First-principles data

Q: What does r²SCAN on r²SCAN+rVV10 geometries give for a C atom (bonded to H, 2 C and Y; one of 12 alike) of intact adsorbed Y(EtCp)3 on silanol-terminated SiO$_2$ (α-cristobalite, (101) face) with 4.9 single ≡Si–OH sites per nm² (coverage 0.61 per nm²)?
A: The ground-state partial charge on C from Bader analysis is -0.16 e, the q$_{Bader}$(C) with the core hole (hole charge included) is -1.29 e, the increase in the adsorbate's Bader electron population with the core hole (an overestimate of the charge transfer) is 0.06 and the highest minus lowest initial-state C 1s core-level shift (CLS) among like atoms is 0.22 eV.

Q: What does r²SCAN on r²SCAN+rVV10 geometries give for a C atom (bonded to 3 H and Al; C-Al 1.98 Å) of intact adsorbed AlMe2Cl on β-Si$_3$N$_4$(10-10) surface with 4.5 NH$_2$ and 4.5 NH groups per nm² (coverage 0.76 per nm²)?
A: The ground-state partial charge on C from Bader analysis is -0.60 e, the q$_{Bader}$(C) with the core hole (hole charge included) is -1.36 e and the increase in the adsorbate's Bader electron population with the core hole (an overestimate of the charge transfer) is 0.09.

Task: estimate the r²SCAN on r²SCAN+rVV10 geometries result for a C atom (bonded to 3 H and Al; one of 3 alike) of intact adsorbed AlMe3 on (001)-oriented anatase TiO$_2$ after surface hydroxylation (4.7 × 10¹⁴ terminal OH groups/cm²) (coverage 0.78 per nm²) (remark: the real surface's full reconstruction is left out; at best metastable, as a reacted form is lower).
Answer: ground-state partial charge on C from Bader analysis -0.62 e, q$_{Bader}$(C) with the core hole (hole charge included) -1.35 e, increase in the adsorbate's Bader electron population with the core hole (an overestimate of the charge transfer) 0.08 and highest minus lowest initial-state C 1s core-level shift (CLS) among like atoms 0.08 eV

Q: What does r²SCAN on r²SCAN+rVV10 geometries give for a C atom (bonded to H and 2 C; C-C 1.37 to 1.43 Å) of intact adsorbed Ru(EtCp)2 on clean Si$_{0.5}$Ge$_{0.5}$(100)-p(2×2) with buckled dimers (coverage 0.82 per nm²) (remark: one random arrangement of the alloy; partly dissociated, with a bond stretched by over 18%; less sure, as electrons probably drifted into a level that the hole pulls down)?
A: The q$_{Bader}$(C) with the core hole (hole charge included) is -1.23 e and the increase in the adsorbate's Bader electron population with the core hole (an overestimate of the charge transfer) is 0.32.

Task: estimate the r²SCAN on r²SCAN+rVV10 geometries result for a C atom (in C9H17N2Zr; bonded to H, 2 C and Zr; one of 5 alike) of the adsorbed product of the step ZrCp(NMe2)3 → Zr(C5H5)(NMe2)2* + NMe2* on bare, unpassivated (-111) surface of the monoclinic polymorph of HfO$_2$ (coverage 0.76 per nm²) (remark: the product may have lower forms).
Answer: ground-state partial charge on C from Bader analysis -0.15 e, q$_{Bader}$(C) with the core hole (hole charge included) -1.28 e, increase in the adsorbate's Bader electron population with the core hole (an overestimate of the charge transfer) 0.20 and highest minus lowest initial-state C 1s core-level shift (CLS) among like atoms 0.24 eV

Task: estimate the r²SCAN on r²SCAN+rVV10 geometries result for a surface C atom (bonded to C and 2 Si; 0.5 Å above the adsorbate-free surface's top heavy atom) beside adsorbed atomic O on bare 4H-SiC(11-20) (coverage 0.93 per nm²) (remark: a bond of the surface opens).
Answer: ground-state partial charge on C from Bader analysis -1.54 e and q$_{Bader}$(C) with the core hole (hole charge included) -1.63 e

Q: What does r²SCAN on r²SCAN+rVV10 geometries give for a C atom (bonded to 3 H and C, and to Ru of the surface) of intact adsorbed Hf(MeCp)2Me(OMe) on clean Ru(0001) surface (coverage 0.63 per nm²) (remark: partly dissociated, with a bond stretched by over 18%; at best metastable, as a reacted form is lower)?
A: The ground-state partial charge on C from Bader analysis is -0.10 e, the q$_{Bader}$(C) with the core hole (hole charge included) is -1.17 e and the increase in the adsorbate's Bader electron population with the core hole (an overestimate of the charge transfer) is 0.56.

Task: estimate the r²SCAN on r²SCAN+rVV10 geometries result for a C atom (in C5HF6O2; bonded to O and 2 C; one of 2 alike) of reacted hexafluoroacetylacetone (enol) (split into C5HF6O2 (on Y) and H (on O)) on Y$_2$O$_3$(111) (bixbyite, hydroxylated, bridging OH: 3.1 nm⁻²) (coverage 0.52 per nm²) (remark: other products may be lower; less sure, as electrons probably drifted into a level that the hole pulls down).
Answer: q$_{Bader}$(C) with the core hole (hole charge included) -0.23 e and increase in the adsorbate's Bader electron population with the core hole (an overestimate of the charge transfer) 0.39